When the (11-20) facet of trigonal magnesium rhodium telluride (Mg₂Rh₃Te) [P-3m1] (outermost layer Mg₂Rh₃Te, subsurface Mg₂Rh₃Te) is calculated with DFT (r2SCAN), the displacement of surface magnesium atoms away from the middle of the slab is 0.11 Å, the displacement of surface rhodium atoms away from the middle of the slab is -0.23 Å and the displacement of surface tellurium atoms away from the middle of the slab is 0.19 Å. We ran hybrid DFT (HSE06) on monoclinic CdAg₂SiTeS₃(110) [Cm] (outermost layer a half-occupied layer of Te, subsurface Cd, from the bulk band edges) and found that its E_vac − E_CBM is 4.10 eV. When antisite Hg on the Cd sublattice (Hg_Cd) in tetragonal magnesium mercury cadmium sulfide (Mg₂HgCdS₄) [I-42m] is calculated with hybrid DFT (HSE06), the transition level (2+/0) above Ev is 0.34 eV and the transition level (2+/0) below Ec is 2.25 eV. When a chemically disordered alloy of MgₓZn₁₋ₓSiP₂ (x = 0.875) [I-42d] is calculated with DFT (r2SCAN), the V/N is 20.6 Å³ per atom. We ran DFT (r2SCAN) on tetragonal CuZrSiAs(100) [P4/nmm] (outermost layer CuZrSiAs, subsurface CuZrSiAs) and found that its electron work function is 4.48 eV. When the (010) facet of wilhelmkleinite (ZnFe₂As₂O₁₀H₂) (outermost layer O, subsurface FeAsO₃H) is calculated with r2SCAN+U, the γ_surf is 0.92 J/m². We ran DFT (r2SCAN) on the (001) surface of BaMgH4 [Cmcm] (ending in half a plane of H over BaMgH) and found that its γ_surf is 0.51 J/m². When a H interstitial defect (Hᵢ) in orthorhombic SbAsSe₃ [Pnma] (growth conditions most conducive to defect formation) is calculated with r2SCAN+rVV10 with HSE06 band edges, the E_form (EF at midgap) is 1.19 eV. We ran r2SCAN with HSE06 band edges on P-site S (S_P) in monoclinic LaAs₂P₃ [P2₁/m] (Wyckoff 2e, x = 0.28, y = 0.25, z = 0.93) and found that its acceptor level (0/-) above Ev is 0.02 eV and its acceptor level (0/-) below Ec is 0.07 eV. When Hg-site Li (Li_Hg) in orthorhombic mercury beryllium sulfide (HgBeS₂) [Pna2₁] (growth conditions most conducive to defect formation) is calculated with r2SCAN with HSE06 band edges, the defect formation energy ΔHD,q (q = +1, EF = EV) is 0.21 eV and the defect formation energy ΔHD,q (q = -1, EF = EV) is 1.16 eV. When the (0001) facet of rhombohedral rubidium gold antimonide (Rb₃Au₃Sb₂) [R-3m] (outermost layer a half-occupied layer of Rb, subsurface Sb, from the bulk band edges) is calculated with r2SCAN+rVV10, the E_vac − E_CBM is 1.65 eV. When an As vacancy defect (Vac_As) in cubic GaAs is calculated with DFT (r2SCAN) (remark: v_As can rearrange into a lower defect), the metastable triple donor level (3+/2+) above Ev is -0.03 eV, the metastable donor level (+/0) above Ev is 0.68 eV and the metastable acceptor level (0/-) above Ev is 0.43 eV.